Computed values

Task: estimate the LAK on r2SCAN geometries result for an O atom (bonded to 2 In and 1 Ga; to 2 In, 1 Ga and 1 Zn without the defect; 3.67 Å from the defect) at interstitial H (charge +1; as a hydroxyl; nearest metals Zn at 2.3 Å, Ga at 2.4 Å, In at 2.5 Å, In at 2.8 Å and Zn at 3.0 Å) in amorphous InGaZnO4 (cooled at 3 K/ps) (remark: such values missed their lab check; a learned potential made the glass; includes a lasting rearrangement of the glass).
Answer: quadrupole coupling C_Q of ¹⁷O 4.77 MHz

Task: estimate the LAK on r2SCAN geometries result for an O atom (bonded to 3 In; 3.88 Å from the defect) at an O vacancy (charge +2; the missing O was bonded to 3 In; nearest metals In at 2.5 Å, In at 2.9 Å, In at 3.2 Å, In at 3.6 Å and In at 3.8 Å) in amorphous In2O3 (remark: such values missed their lab check; a learned potential made the glass; includes a lasting rearrangement of the glass).
Answer: quadrupole coupling C_Q of ¹⁷O 3.62 MHz

Task: estimate the r2SCAN result for an O atom (bonded to 2 In and 1 Ga at 1.92 to 2.11 Å) in a-InGaZnO (In:Ga:Zn = 2:1:1) (defect-free, quenched sample 4) (remark: such values missed their lab check; a learned potential made the glass).
Answer: quadrupole coupling C_Q of ¹⁷O 4.62 MHz and field-gradient asymmetry η 0.46

Q: What does HSE06 on r2SCAN geometries give for an O atom (bonded to 1 Ga and 2 Zn; 3.40 Å from the defect) at an O vacancy (charge +2; the missing O was bonded to 2 In and 2 Zn; nearest metals Zn at 2.0 Å, In at 2.4 Å, In at 2.4 Å, Zn at 3.0 Å and Ga at 3.4 Å) in a-InGaZnO (In:Ga:Zn = 1:1:2) (remark: such values missed their lab check; a learned potential made the glass; includes a lasting rearrangement of the glass)?
A: The quadrupole coupling C_Q of ¹⁷O is -4.35 MHz.

Task: estimate the HSE06 on r2SCAN geometries result for an O atom (neighbours Ga at 1.90 Å (which has 3 O), Ga at 1.90 Å (5 O), Ga at 1.91 Å (4 O); H at 2.21 Å; 1.67 Å from the defect) at an O vacancy holding one H (charge -1; as H on metal; the missing O was bonded to 3 Ga; nearest metals Ga at 1.8 Å, Ga at 1.9 Å, Ga at 2.3 Å, Zn at 3.1 Å and Zn at 3.2 Å) in amorphous Ga-Zn oxide (Ga:Zn = 1:1) (remark: such values missed their lab check; a learned potential made the glass; metals trap two of the electrons, and in HSE06 such forms are almost never as stable as charge +1).
Answer: quadrupole coupling C_Q of ¹⁷O 4.67 MHz and field-gradient asymmetry η 0.79

Q: What does HSE06 on r2SCAN geometries give for an O atom (bonded to 4 In; 2.69 Å from the defect) at an O vacancy holding one H (charge +1; as H on metal; the missing O was bonded to 4 In; nearest metals In at 2.1 Å, In at 2.2 Å, In at 2.3 Å, In at 2.6 Å and In at 3.5 Å) in a-InGaZnO (In:Ga:Zn = 10:1:1) (remark: such values missed their lab check; a learned potential made the glass)?
A: The quadrupole coupling C_Q of ¹⁷O is 2.31 MHz.

Task: estimate the LAK on r2SCAN geometries result for an O atom (bonded to 2 In and 1 Ga; 2.53 Å from the defect) at an O vacancy holding one H (charge -1; as H on metal; the missing O was bonded to 1 In, 1 Ga and 1 Zn; nearest metals Zn at 1.8 Å, In at 1.8 Å, In at 2.8 Å, In at 2.9 Å and Ga at 3.1 Å) in amorphous In-Ga-Zn oxide (In:Ga:Zn = 4:2:3) (remark: such values missed their lab check; a learned potential made the glass; metals trap two of the electrons, and in HSE06 such forms are almost never as stable as charge +1).
Answer: quadrupole coupling C_Q of ¹⁷O 4.46 MHz

Q: What does r2SCAN with semicore states give for an O atom (bonded to 1 In and 2 Ga at 1.82 to 2.24 Å) in a-InGaZnO (In:Ga:Zn = 1:2:1) (defect-free, quenched sample 4) (remark: such values missed their lab check; a learned potential made the glass)?
A: The quadrupole coupling C_Q of ¹⁷O is 5.62 MHz.

Task: estimate the HSE06 on r2SCAN geometries result for an O atom (bonded to 2 In, 1 Ga and 1 Zn; 3.38 Å from the defect) at interstitial H (charge -1; as H on metal; nearest metals Ga at 1.8 Å, In at 1.8 Å, Zn at 2.9 Å, In at 3.0 Å and In at 3.3 Å) in a-InGaZnO (In:Ga:Zn = 3:1:2) (remark: such values missed their lab check; a learned potential made the glass; usually not the lowest form at this charge).
Answer: quadrupole coupling C_Q of ¹⁷O 3.24 MHz

Task: estimate the r2SCAN result for an O atom (bonded to 1 In and 3 Zn; 2.83 Å from the defect) at interstitial H (charge -1; as H on metal; nearest metals In at 1.8 Å, Zn at 2.1 Å, In at 2.6 Å, Zn at 2.8 Å and In at 3.0 Å) in a-InGaZnO (In:Ga:Zn = 4:1:1) (remark: such values missed their lab check; a learned potential made the glass; usually not the lowest form at this charge).
Answer: quadrupole coupling C_Q of ¹⁷O -1.61 MHz and field-gradient asymmetry η 0.53

Task: estimate the HSE06 on r2SCAN geometries result for an O atom (bonded to 2 Ga and 2 Zn; 2.80 Å from the defect) at an O vacancy holding one H (charge +1; as H on metal; the missing O was bonded to 2 Ga and 1 Zn; nearest metals Ga at 1.8 Å, Zn at 2.3 Å, Ga at 2.3 Å, Zn at 3.1 Å and Ga at 3.1 Å) in a-InGaZnO (In:Ga:Zn = 1:3:6) (remark: such values missed their lab check; a learned potential made the glass).
Answer: quadrupole coupling C_Q of ¹⁷O -2.31 MHz

Q: What does r2SCAN give for an O atom (bonded to 3 In and 1 Ga at 1.88 to 2.50 Å) in amorphous In-Ga oxide (In:Ga = 2:1) (defect-free, quenched sample 2) (remark: such values missed their lab check; a learned potential made the glass)?
A: The quadrupole coupling C_Q of ¹⁷O is -1.65 MHz and the field-gradient asymmetry η is 0.69.

Q: What does HSE06 on r2SCAN geometries give for an O atom (bonded to 2 In and 1 Ga; 2.57 Å from the defect) at an O vacancy (charge +2; the missing O was bonded to 1 In and 2 Ga; nearest metals Ga at 2.3 Å, In at 2.3 Å, Ga at 2.8 Å, Ga at 3.2 Å and Ga at 3.2 Å) in amorphous In-Ga-Zn oxide (In:Ga:Zn = 1:3:2) (remark: such values missed their lab check; a learned potential made the glass)?
A: The quadrupole coupling C_Q of ¹⁷O is 6.82 MHz.

Task: estimate the LAK on r2SCAN geometries result for an O atom (neighbours Zn at 1.91 Å (which has 4 O), Zn at 1.95 Å (3 O), Zn at 1.98 Å (4 O), In at 2.15 Å (6 O); 2.37 Å from the defect) at an O vacancy holding one H (charge -1; as H on metal; the missing O was bonded to 2 In and 2 Zn; nearest metals Zn at 1.9 Å, Zn at 2.0 Å, In at 2.2 Å, In at 2.4 Å and Zn at 3.3 Å) in amorphous In-Zn oxide (In:Zn = 1:2) (remark: such values missed their lab check; a learned potential made the glass; it may ionize in a larger cell; metals trap two of the electrons, and in HSE06 such forms are almost never as stable as charge +1; the sign means little, as η is near 1).
Answer: quadrupole coupling C_Q of ¹⁷O 2.43 MHz and field-gradient asymmetry η 0.92

Q: What does HSE06 on r2SCAN geometries give for an O atom (bonded to 1 Ga and 2 Zn; 2.75 Å from the defect) at an O vacancy holding two H (charge +2; as one H on metal and a hydroxyl; the missing O was bonded to 1 In and 3 Zn; nearest metals In at 2.0 Å, Zn at 2.1 Å, Zn at 2.3 Å, Zn at 2.8 Å and Zn at 3.1 Å) in a-InGaZnO (In:Ga:Zn = 3:1:1) (remark: such values missed their lab check; a learned potential made the glass)?
A: The quadrupole coupling C_Q of ¹⁷O is 4.46 MHz.

Task: estimate the r2SCAN result for an O atom (bonded to 1 Ga and 2 Zn at 1.81 to 2.02 Å) in a-InGaZnO (In:Ga:Zn = 1:1:4) (defect-free, quenched sample 2) (remark: such values missed their lab check; a learned potential made the glass).
Answer: quadrupole coupling C_Q of ¹⁷O -4.30 MHz and field-gradient asymmetry η 0.59